1. monoclinic ZrO2, N at an interstitial site, charge +2, spin 1/2, about C1 symmetry, nucleus: Zr with 7 O at 2.03 to 2.28 Å, 2.96 Å from the atom with the most spin: HSE06 (remark: the isotropic part is numerically unsure by about 3 MHz; the isotropic part lacks core polarization) ⁹¹Zr Fermi contact term A_iso -14.1 MHz